According to PBE, TiRuO3 in R3c has a hole conductivity effective mass (directional harmonic mean) of 0.960 m₀. At the PBEsol level, ZrSiC2 in P3m1 shows a hole conductivity effective mass (directional harmonic mean) of 1.058 m₀. According to PBEsol, NaLaTi2O6 in I-42m (pressure: 2 GPa) (remark: doubtful) has a hole conductivity effective mass (directional harmonic mean) of 1.956 m₀. At the AM05 level, LaPbAlTiO6 in P4/nmm shows a hole conductivity effective mass (directional harmonic mean) of 0.957 m₀. At the PBE level, a two-dimensional crystal of GeSnI4 (biaxially strained in plane by +0.75%) (remark: doubtful) shows a hole conductivity effective mass (directional harmonic mean) of 1.147 m₀. At the PBE level, La2ScAlO6 in P4/mmm (at 8 GPa) (remark: doubtful) shows a hole conductivity effective mass (directional harmonic mean) of 1.152 m₀. According to PBEsol, a two-dimensional crystal of CdMnCl4 (uniaxial strain εyy = +2%, y in-plane and ⊥ shortest lattice vector) (remark: doubtful) has a hole conductivity effective mass (directional harmonic mean) of 1.375 m₀. At the PBEsol level, ilmenite NaSbO3 in R-3 (ε_biax = +1% in the (0001) plane, all other strains zero) (remark: doubtful) shows a hole conductivity effective mass (directional harmonic mean) of 4.601 m₀. At the r2SCAN level, AlScO3 in P3m1 (at 4.5 GPa) shows a hole conductivity effective mass (directional harmonic mean) of 1.706 m₀. According to mBJ, GaAl2B2As5 in Imm2 (-3% uniaxial deformation along [100]) has a hole conductivity effective mass (directional harmonic mean) of 0.297 m₀. At the PBEsol level, BaFCl in P4/nmm (+2.25% isotropic strain within the (001) plane) shows a hole conductivity effective mass (directional harmonic mean) of 1.388 m₀, an energy relative to the unstrained structure of 3.619 meV atom⁻¹ and a mean in-plane stress (negative in compression) of 1.222 GPa. According to mBJ, CdZnTe2 in P3m1 (ε_biax = +1.5% in the (0001) plane, all other strains zero) has a hole conductivity effective mass (directional harmonic mean) of 0.374 m₀.